## amorphous Ga-Zn oxide (Ga:Zn = 5:1), O atom (bonded to 3 Ga at 1.85 to 1.91 Å) (the higher in coupling of 2 such), defect-free, quenched sample 5
LAK on r2SCAN geometries results
remark: such values missed their lab check; a learned potential made the glass
oxygen-17 quadrupolar coupling C_Q: 5.97 MHz